Simulation summary

We ran r2SCAN+rVV10 on Fm-3m Pt(100) on Aem2 Bi2TeO5(100) (remark: this method failed a lab check: work of separation) and found that its work of interfacial separation is 1.22 J/m^2.
We ran r2SCAN+rVV10 on P-3m1 CaI2(0001) on F-43m GaSb(111)A and found that its work of interfacial separation is 0.246 J/m^2, its shortest distance across the interface is 3.51 Å and its interface dipole potential is -0.469 eV.
We ran r2SCAN+rVV10 on Pm-3m SrTiO3(110) on R-3c LaAlO3(10-14) and found that its work of interfacial separation is 3.52 J/m^2, its shortest distance across the interface is 1.89 Å and its interface dipole potential is 0.0953 eV.
We ran r2SCAN+rVV10 on Pm-3m SrMg(110) on top of Pbcn W2C(101) and found that its work of interfacial separation is 2.53 J/m^2, its shortest distance across the interface is 2.21 Å and its work function difference (SrMg minus W2C) is -1.36 eV.
When Pm-3m VRh3(100) on top of I41/amd YSi2(001) is calculated with r2SCAN+rVV10, the work of interfacial separation is 5.79 J/m^2, the shortest distance across the interface is 2.33 Å and the work function difference (VRh3 minus YSi2) is 0.257 eV.
When I4/mcm Zr2Ni(101) on top of P-3m1 PtSe2(0001) is calculated with r2SCAN+rVV10, the work of interfacial separation is 2.56 J/m^2, the shortest distance across the interface is 2.33 Å and the work function difference (Zr2Ni minus PtSe2) is -1.38 eV.
When I41md NbAs(101) on top of P42/nmc Nb4O5(201) is calculated with r2SCAN+rVV10, the work of interfacial separation is 2.32 J/m^2, the shortest distance across the interface is 2.10 Å and the work function difference (NbAs minus Nb4O5) is 0.391 eV.
When P-6m2 TaN(10-10) on Fm-3m SrTe(100) is calculated with r2SCAN+rVV10 (remark: this method failed a lab check: work of separation), the work of interfacial separation is 0.556 J/m^2.
When P63/mmc La(0001) on top of P-3m1 BaMg2As2(0001) is calculated with r2SCAN+rVV10 (remark: this method failed a lab check: work of separation), the work of interfacial separation is 1.35 J/m^2.
We ran r2SCAN+rVV10 on Fm-3m KCl(110) on top of P42/mnm SnO2(110), coincidence cell 3 and found that its work of interfacial separation is 0.618 J/m^2, its shortest distance across the interface is 2.51 Å and its interface dipole potential is -1.87 eV.
When Fm-3m HgF2(111) on R-3c Al2O3(0001) is calculated with r2SCAN+rVV10, the work of interfacial separation is 1.62 J/m^2, the shortest distance across the interface is 1.73 Å and the interface dipole potential is 0.517 eV.
We ran r2SCAN+rVV10 on R-3m Ba2PCl(0001) on top of Fddd RuAl2(001) and found that its work of interfacial separation is 0.694 J/m^2, its shortest distance across the interface is 2.47 Å and its interface dipole potential is -0.669 eV.
When the fluorite-type BaF2(111)/W(110) interface is calculated with r2SCAN+rVV10 (remark: this method failed a lab check: a work of adhesion's change between two substrates), the work of separation (WoS) is 0.780 J/m^2, the W_adh (upper limit 2 × metal surface energy) is 0.775 J/m^2 and the Young–Dupré contact angle is 143 deg.
When Pnma GdGaO3(100) on top of P2/c ScNbO4(110) is calculated with r2SCAN+rVV10, the work of interfacial separation is 1.53 J/m^2, the shortest distance across the interface is 2.16 Å and the interface dipole potential is -1.32 eV.
When Cc Cu2GeS3(010) on top of P-1 In4Sn3O12(001) is calculated with r2SCAN+rVV10, the work of interfacial separation is 1.12 J/m^2, the shortest distance across the interface is 1.77 Å and the interface dipole potential is 0.0602 eV.
When P63/mmc AlTi4N3(0001) on top of R-3m Bi(0001) is calculated with r2SCAN+rVV10, the work of interfacial separation is 1.78 J/m^2, the shortest distance across the interface is 2.73 Å and the work function difference (AlTi4N3 minus Bi) is 0.781 eV.